Simulation summary

crystal & symmetry & case & functional & remark & result \\
\hline
Sc11Nb3O24 & P1 & interstitial Nb & r2SCAN with HSE06 band edges & further charges may be stable & no. of unpaired electrons for defect charge +5 0.00; no. of unpaired electrons for defect charge +4 1; no. of unpaired electrons for defect charge +3 2 \\
tetragonal LiScO₂ (lithium scandate) & I4₁/amd & chlorine dopant on an oxygen site & r2SCAN with HSE06 band edges & further charges may be stable & photoluminescence linewidth at 300 K for recombination of a valence-band hole with the defect in charge state 0 0.64 eV \\
hexagonal CsCdBr₃ (cesium cadmium bromide) & P6₃/mmc & oxygen dopant on a bromine site & HSE & - & (0/+) thermodynamic transition level above the valence band edge 1.66 eV; (0/+) thermodynamic transition level below the conduction band edge 2.46 eV; (−/0) thermodynamic transition level above the valence band edge 2.00 eV; (−/0) thermodynamic transition level below the conduction band edge 2.12 eV \\
ScF3 & Pm-3m & Ce on Sc's site & r2SCAN with HSE06 band edges & - & photoluminescence linewidth at 300 K for recombination of a valence-band hole with the defect in charge state 0 0.88 eV \\
monoclinic YSc₅N₆ & C2/m & interstitial nitrogen & r2SCAN with HSE06 band edges & further charges may be stable & no. of unpaired electrons for defect charge +2 1; no. of unpaired electrons for defect charge +1 2; no. of unpaired electrons for defect charge -1 0.00 \\
triclinic CoSb₂S₂O₄F₁₂ & P1̄ & - & r2SCAN+U+rVV10 & - & convex hull distance ΔE_hull 20 meV/atom; crystal density 3.57 g/cc; ΔH_f (incl. SOC) -2.076 eV/atom \\
cubic HfFeRhGa(110) slab & F4̄3m & HfFeRhGa termination above HfFeRhGa & r²SCAN & - & WF 4.41 eV \\
Cs₂KFeF₆ double perovskite(100) slab & - & KFeF₄ termination above F, from the bulk band edges & r2SCAN+U & - & electron affinity χ 3.04 eV \\
AgTaO3 & R-3c & interstitial H & r2SCAN with HSE06 band edges & further charges may be stable & (−/+) thermodynamic transition level above the valence band edge 3.31 eV; (−/+) thermodynamic transition level below the conduction band edge 0.06 eV \\
akimotoite (MgSiO3) & R-3 & Mg on Si's site & r2SCAN with HSE06 band edges & further charges may be stable & emission linewidth at 300 K for electron capture by the -1 charge state 0.90 eV \\
AuRuF6 & R-3 & (11-20) surface, ending in F over F & r²SCAN & - & isotropic part of the surface stress tensor (positive for tension) 0.4 N/m \\
tetragonal Nb₅Ge₃(110) slab & - & a half-occupied layer of Ge termination above 2 Nb & r²SCAN & - & surface energy per unit area 2.21 J/m² \\
barite-type barium chromate(001) slab & - & O termination above O and Ba, from the bulk band edges & HSE & - & ionization energy 8.38 eV \\
monoclinic Sb₂AsSe & Cm & - & r2SCAN+rVV10 & - & distance between the nearest antimony and arsenic atoms 2.68 Å; distance between the nearest antimony and selenium atoms 2.82 Å \\
orthorhombic FeB₄ (iron tetraboride) & Pnnm & (010) slab, a half-occupied layer of Fe termination above B & r²SCAN & - & surface energy per unit area 3.29 J/m² \\
monoclinic Bi₃FeO₇ & P2₁ & one bismuth and one iron atom with their lattice sites swapped, charge: 0 & r2SCAN+U & - & ΔE for site exchange of a nearby atom pair -0.60 eV \\
chalcopyrite Ga₀.₅Al₀.₅N & - & interstitial nitrogen & r2SCAN with HSE06 band edges & further charges may be stable & no. of unpaired electrons for defect charge +3 0.00; no. of unpaired electrons for defect charge +2 1; no. of unpaired electrons for defect charge +1 2; no. of unpaired electrons for defect charge 0 1; no. of unpaired electrons for defect charge -1 0.00 \\
alpha-platinum dioxide & P6₃mc & interstitial lithium atom & r2SCAN+rVV10 with HSE06 band edges & further charges may be stable & photoluminescence linewidth at 300 K for recombination of a valence-band hole with the defect in charge state 0 0.50 eV \\
alpha-potassium holmium double tungstate(221̄) slab & - & O termination above KWO, from the bulk band edges & HSE & 4f levels left out & ionization energy 7.93 eV \\
orthorhombic CsYCdSe₃ & Cmcm & cadmium on the yttrium site & DD-RSH-CAM & further charges may be stable & (−/+) thermodynamic transition level above the valence band edge 1.00 eV; (−/+) thermodynamic transition level below the conduction band edge 2.78 eV \\
θ-alumina & - & gallium dopant on an aluminum site next to a vacancy on the aluminum sublattice & PBE0 & - & (0/+) thermodynamic transition level above the valence band edge 0.73 eV; (−/0) thermodynamic transition level above the valence band edge 1.55 eV; (2−/−) thermodynamic transition level above the valence band edge 1.96 eV \\
orthorhombic yttrium fluoride & - & neutral vacancy on the fluorine sublattice (on the site with bonds of Y 2.29, Y 2.30, Y 2.50 Å), q=0, unpaired electrons: 1 & HSE & not checked against measurements & ΔE_f referenced to half a gas-phase F₂ molecule 6.73 eV \\
orthorhombic Y₃MgAgAu₂Ga₂(010) slab & Amm2 & a half-occupied layer of YMgAg termination above Ga & r²SCAN & - & WF 3.48 eV \\
2H-tungsten diselenide & - & niobium dopant on a tungsten site next to an oxygen dopant on a selenium site & HSE & shallow levels aren't counted & most positive stable charge state 0 e; lowest stable q -1 e \\